Simulation summary

According to PBEsol ΔSCF on r2SCAN+rVV10 geometries, a surface Ga atom (bonded to 5 O; 1.7 Å below the adsorbate-free surface's top heavy atom) beside intact adsorbed hexafluoroacetylacetone (enol) on adsorbate-free β-Ga2O3(010) (adsorbed at an areal density of 0.73/nm²) (remark: its lab check passed, but had no case like this; the surface is metastable, as it has a lower form; its calibration, in a metal, may not carry over; at best metastable, as a reacted form is lower; a bond of the surface opens) has a BE(Ga 2p3/2) relative to E_vac of the surface prior to adsorption (single-line experimental calibration) of 1122.92 eV.